Simulation summary

Within HSE06 (partly with r2SCAN force constants) + T-matrix and Boltzmann transport, O incorporated on the C sublattice in 3C-silicon carbide in F-43m (net charge +1, 1 unpaired e⁻, 1E20 defects/cc, free-carrier scattering omitted) (remark: the same calculation in r2SCAN missed its lab check on dopants that give free carriers; the defect's scattering is probably a little low; leaves out scattering by the defect's spin or reorientation) is found to have an average phonon-defect scattering rate at 2 THz due to force-constant changes only of 0.54 ns⁻¹, an average phonon-defect scattering rate at 3 THz due to force-constant changes only of 4.5 ns⁻¹, an average phonon-defect scattering rate at 4 THz due to force-constant changes only of 44 ns⁻¹, an average phonon-defect scattering rate at 6 THz due to force-constant changes only of 130 ns⁻¹, an average phonon-defect scattering rate at 8 THz due to force-constant changes only of 43 ns⁻¹ and an average phonon-defect scattering rate at 12 THz due to force-constant changes only of 88 ns⁻¹.

Within PBEsol (partly with r2SCAN force constants) + T-matrix and Boltzmann transport, Au incorporated on the Al sublattice in 2H-aluminum nitride (defect density 1e20 cm-3, +1 charge state, 3 unpaired spins, electron-phonon scattering not included) (remark: the same calculation in r2SCAN missed its lab check on dopants that give free carriers; the defect's scattering is probably a little low; leaves out scattering by the defect's spin or reorientation; from a small supercell, whose images affect the defect strongly) is found to have an average phonon-defect scattering rate at 2 THz due to force-constant changes only of 0.63 ns⁻¹, an average phonon-defect scattering rate at 3 THz due to force-constant changes only of 4.2 ns⁻¹, an average phonon-defect scattering rate at 4 THz due to force-constant changes only of 28 ns⁻¹, an average phonon-defect scattering rate at 6 THz due to force-constant changes only of 130 ns⁻¹, an average phonon-defect scattering rate at 8 THz due to force-constant changes only of 100 ns⁻¹ and an average phonon-defect scattering rate at 12 THz due to force-constant changes only of 84 ns⁻¹.

Within r2SCAN + T-matrix and Boltzmann transport, an interstitial H atom in tetragonal rutile tin dioxide (net charge +1 per defect, number density 1 x 10^20/cm^3, scattering by free charge carriers excluded) (remark: this method missed its lab check on dopants that give free carriers; the defect's scattering is probably a little low) is found to have an average phonon-defect scattering rate at 1.5 THz due to force-constant changes only of 0.27 ns⁻¹, an average phonon-defect scattering rate at 2 THz due to force-constant changes only of 1.0 ns⁻¹, an average phonon-defect scattering rate at 3 THz due to force-constant changes only of 12 ns⁻¹, an average phonon-defect scattering rate at 4 THz due to force-constant changes only of 22 ns⁻¹, an average phonon-defect scattering rate at 6 THz due to force-constant changes only of 30 ns⁻¹ and an average phonon-defect scattering rate at 8 THz due to force-constant changes only of 42 ns⁻¹.

Ta incorporated on the Al sublattice in corundum (alumina) (net charge +2 per defect, number density 1 x 10^20/cm^3, scattering by free charge carriers excluded) was studied in HSE06 (partly with r2SCAN force constants) + T-matrix and Boltzmann transport (remark: the same calculation in r2SCAN missed its lab check on dopants that give free carriers; the defect's scattering is probably a little low), where its average phonon-defect scattering rate at 2 THz due to force-constant changes only equals 0.47 ns⁻¹, its average phonon-defect scattering rate at 3 THz due to force-constant changes only equals 2.6 ns⁻¹, its average phonon-defect scattering rate at 4 THz due to force-constant changes only equals 9.9 ns⁻¹, its average phonon-defect scattering rate at 6 THz due to force-constant changes only equals 110 ns⁻¹, its average phonon-defect scattering rate at 8 THz due to force-constant changes only equals 150 ns⁻¹ and its average phonon-defect scattering rate at 12 THz due to force-constant changes only equals 170 ns⁻¹.

Within HSE06 (partly with r2SCAN force constants) + T-matrix and Boltzmann transport, interstitial F in wurtzite GaN in P63mc (charge -1, no free-carrier scattering, 1e20 defects/cm³) (remark: the same calculation in r2SCAN missed its lab check on dopants that give free carriers; the defect's scattering is probably a little low) is found to have an average phonon-defect scattering rate at 1 THz due to force-constant changes only of 0.051 ns⁻¹, an average phonon-defect scattering rate at 1.5 THz due to force-constant changes only of 0.25 ns⁻¹, an average phonon-defect scattering rate at 2 THz due to force-constant changes only of 0.75 ns⁻¹, an average phonon-defect scattering rate at 3 THz due to force-constant changes only of 3.4 ns⁻¹, an average phonon-defect scattering rate at 4 THz due to force-constant changes only of 12 ns⁻¹ and an average phonon-defect scattering rate at 6 THz due to force-constant changes only of 28 ns⁻¹.

Within PBEsol (partly with r2SCAN force constants) + T-matrix and Boltzmann transport, Cl on a lattice site in diamond (carbon) (net charge +1 per defect, number density 1 x 10^20/cm^3, scattering by free charge carriers excluded) (remark: the same calculation in r2SCAN missed its lab check on dopants that give free carriers; from a small supercell, whose images affect the defect strongly; the force constants are rough) is found to have an average phonon-defect scattering rate at 4 THz due to force-constant changes only of 2.2 ns⁻¹, an average phonon-defect scattering rate at 6 THz due to force-constant changes only of 15 ns⁻¹, an average phonon-defect scattering rate at 8 THz due to force-constant changes only of 80 ns⁻¹, an average phonon-defect scattering rate at 12 THz due to force-constant changes only of 310 ns⁻¹, an average phonon-defect scattering rate at 16 THz due to force-constant changes only of 160 ns⁻¹ and an average phonon-defect scattering rate at 24 THz due to force-constant changes only of 120 ns⁻¹.

Within r2SCAN + T-matrix and Boltzmann transport, Na incorporated on the Si sublattice in beta-silicon nitride (net charge -3 per defect, number density 1 x 10^20/cm^3, scattering by free charge carriers excluded) (remark: this method missed its lab check on dopants that give free carriers; the defect's scattering is probably a little low; this method makes the pure crystal's conductivity far too high) is found to have an average phonon-defect scattering rate at 2 THz due to force-constant changes only of 4.4 ns⁻¹, an average phonon-defect scattering rate at 3 THz due to force-constant changes only of 82 ns⁻¹, an average phonon-defect scattering rate at 4 THz due to force-constant changes only of 240 ns⁻¹, an average phonon-defect scattering rate at 6 THz due to force-constant changes only of 290 ns⁻¹, an average phonon-defect scattering rate at 8 THz due to force-constant changes only of 220 ns⁻¹ and an average phonon-defect scattering rate at 12 THz due to force-constant changes only of 180 ns⁻¹.

Within PBEsol (partly with r2SCAN force constants) + T-matrix and Boltzmann transport, In incorporated on the Ga sublattice in beta-gallium oxide in C2/m (oct. Ga site, uncharged, defect conc. 1E20/cm³) (remark: the same calculation in r2SCAN missed its lab check) is found to have an average phonon-defect scattering rate at 1.5 THz due to force-constant changes only of 0.46 ns⁻¹, an average phonon-defect scattering rate at 2 THz due to force-constant changes only of 1.9 ns⁻¹, an average phonon-defect scattering rate at 3 THz due to force-constant changes only of 15 ns⁻¹, an average phonon-defect scattering rate at 4 THz due to force-constant changes only of 20 ns⁻¹ and an average phonon-defect scattering rate at 6 THz due to force-constant changes only of 22 ns⁻¹.

Ge on P's site in zinc-blende InP in F-43m (charge -1, no free-carrier scattering, 1e20 defects/cm³) was studied in HSE06 (partly with r2SCAN force constants) + T-matrix and Boltzmann transport (remark: the same calculation in r2SCAN missed its lab check on dopants that give free carriers; the defect's scattering is probably a little low), where its average phonon-defect scattering rate at 0.5 THz due to force-constant changes only equals 0.0053 ns⁻¹, its average phonon-defect scattering rate at 1 THz due to force-constant changes only equals 0.12 ns⁻¹, its average phonon-defect scattering rate at 1.5 THz due to force-constant changes only equals 2.0 ns⁻¹, its average phonon-defect scattering rate at 2 THz due to force-constant changes only equals 25 ns⁻¹ and its average phonon-defect scattering rate at 3 THz due to force-constant changes only equals 24 ns⁻¹.

N incorporated on the O sublattice in bixbyite indium oxide in Ia-3 (neutral charge state, 1 unpaired electron, defect concentration 1 × 10²⁰ cm⁻³) was studied in HSE06 (partly with r2SCAN force constants) + T-matrix and Boltzmann transport (remark: the same calculation in r2SCAN missed its lab check; leaves out scattering by the defect's spin or reorientation), where its average phonon-defect scattering rate at 0.5 THz due to force-constant changes only equals 0.013 ns⁻¹, its average phonon-defect scattering rate at 1 THz due to force-constant changes only equals 0.20 ns⁻¹, its average phonon-defect scattering rate at 1.5 THz due to force-constant changes only equals 1.1 ns⁻¹, its average phonon-defect scattering rate at 2 THz due to force-constant changes only equals 3.9 ns⁻¹, its average phonon-defect scattering rate at 3 THz due to force-constant changes only equals 18 ns⁻¹ and its average phonon-defect scattering rate at 4 THz due to force-constant changes only equals 18 ns⁻¹.

Within PBEsol (partly with r2SCAN force constants) + T-matrix and Boltzmann transport, N incorporated on the P sublattice in zinc-blende aluminum phosphide (neutral charge state, defect density 1×10²⁰ cm⁻³) (remark: the same calculation in r2SCAN missed its lab check) is found to have an average phonon-defect scattering rate at 1 THz due to force-constant changes only of 0.014 ns⁻¹, an average phonon-defect scattering rate at 1.5 THz due to force-constant changes only of 0.15 ns⁻¹, an average phonon-defect scattering rate at 2 THz due to force-constant changes only of 0.89 ns⁻¹, an average phonon-defect scattering rate at 3 THz due to force-constant changes only of 11 ns⁻¹, an average phonon-defect scattering rate at 4 THz due to force-constant changes only of 54 ns⁻¹ and an average phonon-defect scattering rate at 6 THz due to force-constant changes only of 160 ns⁻¹.

Within HSE06 (partly with r2SCAN force constants) + T-matrix and Boltzmann transport, P incorporated on the Al sublattice in cubic aluminum antimonide (neutral charge state, defect density 1×10²⁰ cm⁻³) (remark: the same calculation in r2SCAN missed its lab check; from a small supercell, whose images affect the defect strongly) is found to have an average phonon-defect scattering rate at 0.5 THz due to force-constant changes only of 0.77 ns⁻¹, an average phonon-defect scattering rate at 1 THz due to force-constant changes only of 30 ns⁻¹, an average phonon-defect scattering rate at 1.5 THz due to force-constant changes only of 230 ns⁻¹, an average phonon-defect scattering rate at 2 THz due to force-constant changes only of 80 ns⁻¹ and an average phonon-defect scattering rate at 3 THz due to force-constant changes only of 51 ns⁻¹.

F incorporated on the O sublattice in wurtzite zinc oxide (net charge +1 per defect, number density 1 x 10^20/cm^3, scattering by free charge carriers excluded) was studied in r2SCAN + T-matrix and Boltzmann transport (remark: this method missed its lab check on dopants that give free carriers; the defect's scattering is probably a little low), where its average phonon-defect scattering rate at 1.5 THz due to force-constant changes only equals 0.59 ns⁻¹, its average phonon-defect scattering rate at 2 THz due to force-constant changes only equals 3.1 ns⁻¹, its average phonon-defect scattering rate at 3 THz due to force-constant changes only equals 32 ns⁻¹ and its average phonon-defect scattering rate at 4 THz due to force-constant changes only equals 26 ns⁻¹.

Within r2SCAN + T-matrix and Boltzmann transport, N on a lattice site in diamond-cubic germanium in Fd-3m (net charge -1 per defect, number density 1 x 10^20/cm^3, scattering by free charge carriers excluded) (remark: this method missed its lab check on dopants that give free carriers; sensitive to a small gap between the defect's levels) is found to have an average phonon-defect scattering rate at 0.5 THz due to force-constant changes only of 0.051 ns⁻¹, an average phonon-defect scattering rate at 1 THz due to force-constant changes only of 0.90 ns⁻¹, an average phonon-defect scattering rate at 1.5 THz due to force-constant changes only of 5.9 ns⁻¹, an average phonon-defect scattering rate at 2 THz due to force-constant changes only of 25 ns⁻¹, an average phonon-defect scattering rate at 3 THz due to force-constant changes only of 24 ns⁻¹ and an average phonon-defect scattering rate at 4 THz due to force-constant changes only of 52 ns⁻¹.

Within HSE06 (partly with r2SCAN force constants) + T-matrix and Boltzmann transport, As incorporated on the Ga sublattice in indium gallium zinc oxide in R3m (modeled as ordered, q = +2 defects at 1E20/cm³, no phonon scattering by electrons or holes) (remark: the same calculation in r2SCAN missed its lab check on dopants that give free carriers; the defect's scattering is probably a little low; the real, disordered material conducts heat much less well) is found to have an average phonon-defect scattering rate at 0.5 THz due to force-constant changes only of 0.010 ns⁻¹, an average phonon-defect scattering rate at 1 THz due to force-constant changes only of 0.14 ns⁻¹, an average phonon-defect scattering rate at 1.5 THz due to force-constant changes only of 0.60 ns⁻¹, an average phonon-defect scattering rate at 2 THz due to force-constant changes only of 1.9 ns⁻¹, an average phonon-defect scattering rate at 3 THz due to force-constant changes only of 28 ns⁻¹ and an average phonon-defect scattering rate at 4 THz due to force-constant changes only of 35 ns⁻¹.

In incorporated on the B sublattice in c-boron arsenide (neutral charge state, defect density 1×10²⁰ cm⁻³) was studied in HSE06 (partly with r2SCAN force constants) + T-matrix and Boltzmann transport (remark: the same calculation in r2SCAN missed its lab check; from a small supercell, whose images affect the defect strongly), where its average phonon-defect scattering rate at 1.5 THz due to force-constant changes only equals 0.21 ns⁻¹, its average phonon-defect scattering rate at 2 THz due to force-constant changes only equals 0.73 ns⁻¹, its average phonon-defect scattering rate at 3 THz due to force-constant changes only equals 6.3 ns⁻¹, its average phonon-defect scattering rate at 4 THz due to force-constant changes only equals 110 ns⁻¹, its average phonon-defect scattering rate at 6 THz due to force-constant changes only equals 67 ns⁻¹ and its average phonon-defect scattering rate at 8 THz due to force-constant changes only equals 36 ns⁻¹.